Computed values

Formula & Space group & System & measured & Functional & Remark & Result \\
\hline
monoclinic CrO6Te & Pm & sheet, 2 layers & - & PBE+D3(BJ) & doubtful & ionization energy 7.31 eV \\
CoFe & P21/m & (010) surface, 16.0 Å film & - & MACE-MPA-0 (machine-learned potential) & - & surface energy 2.44 J/m2 \\
cubic lithium iodide(110) slab & - & 8.5 Å thick film & LiI (Fm-3m): ionisation energy = 7.3 eV (photoemission threshold) & r2SCAN+D3(BJ) & - & ionization energy 6.29 eV \\
orthorhombic Zr$_{2}$TiSnN$_{4}$Cl$_{4}$ & Fmm2 & zirconium-site hafnium, 1/6 substitution & - & vdW-DF-C09 & doubtful: it includes the strain energy of another functional's geometry & substitution energy -0.12 eV \\
tetragonal Sr$_{2}$ZrSnO$_{6}$(100) slab & P4/mbm & 5.8 Å thick film & - & PBE & - & ionization energy 5.44 eV \\
rhombohedral Ti$_{3}$AlO$_{6}$ & R3 & neutral titanium vacancy (site 1 of 3), 40-atom simulation cell, with respect to the elemental phases & - & SevenNet-l3i5 (machine-learned potential) & - & defect formation energy 1.85 eV \\
rhombohedral AsSbSe$_{2}$Te & R3m & sheet, layer count 2 & - & r2SCAN+D3(BJ) & doubtful & ionization energy 5.36 eV \\
rhombohedral Li$_{2}$ZrTeO$_{6}$ & R3 & lithium-site mercury (site 2 of 2), 1/8 substitution & - & r2SCAN+rVV10 & doubtful: it includes the strain energy of another functional's geometry & substitution energy 6.00 eV \\
tetragonal cesium superoxide (CsO$_{2}$) & I4/mmm & oxygen-site fluorine, doped at 1 in 16, biaxially strained by -2% in the (001) plane & - & PBEsol & - & substitution energy -0.71 eV \\
CsInF3 & Fm-3m & - & - & LDA & - & volume 19.1 Å³/atom \\
orthorhombic InGaAsSb & Pmm2 & gallium-site lead, 1/8 substitution & - & r²SCAN & - & lattice constant a 4.381 Å; lattice constant b 4.349 Å; lattice constant c 6.175 Å; mean distance from the doped site to its 4 nearest neighbours 2.872 Å; change in volume per atom 2.518 % \\
monoclinic In$_{2}$Ga$_{3}$As$_{4}$Sb & Cm & - & - & PBEsol & - & volume 26.0 Å³/atom \\
orthorhombic Y$_{3}$SbP$_{2}$ & Immm & - & - & r2SCAN+rVV10 & doubtful: it includes the strain energy of another functional's geometry & energy of mixing from YSb and YP in the Fm-3m structure 59.33 meV/atom \\
cubic RuPt$_{3}$ & Pm$\bar{3}$m & - & - & PET-OMat-S (machine-learned potential) & - & volume 15.2 Å³/atom \\
trigonal TiSnS$_{3}$Se & P3m1 & - & - & HSE06 & - & calculated widest gap near the Fermi level 0.591 eV; calculated gap between filled and empty levels 0.591 eV \\
hexagonal Ba$_{3}$GaN$_{3}$(0001) slab & P6$_{3}$/m & 11.4 Å thick film & - & PBE0@PBE & - & ionization energy 3.88 eV \\
orthorhombic CoCu$_{3}$(001) slab & Cmcm & 5.3 Å thick film & - & PBEsol & - & work function 4.78 eV \\
orthorhombic RbLi2I3 & Immm & - & - & PBE & - & volume 36.4 Å³/atom \\
monoclinic Al$_{3}$InPAs$_{3}$ & Pm & - & - & PBEsol & - & density 4.007 g/cm³; mean distance to the nearest neighbour 2.436 Å; lattice constant a 6.648 Å; lattice constant b 4.033 Å; lattice constant c 6.978 Å; β of the conventional cell 90.04 ° \\
rhombohedral In$_{2}$CS(11$\bar{2}$0) slab & R3m & 7.7 Å thick film & - & PBE & - & ionization energy 4.92 eV \\
tetragonal KLiBi$_{2}$Al$_{2}$Ta$_{2}$O$_{12}$ & I4mm & - & - & PBEsol & doubtful: it includes the strain energy of another functional's geometry & energy of mixing from KBiAlTaO6 and LiBiAlTaO6 in the P4mm structure 0.564 meV/atom \\
orthorhombic Ba$_{3}$P$_{4}$(010) slab & Fdd2 & 18.3 Å thick film & - & HSE06@PBE & - & electron affinity 2.13 eV \\
Ni2CuZn & Fm-3m & - & - & LDA & - & mean Fermi velocity 6.053 10⁵ m/s \\
rhombohedral Sr$_{2}$BN$_{2}$Br & R$\bar{3}$m & bromine-site sulfur, 1/4 substitution & - & PBEsol & - & substitution energy 2.15 eV \\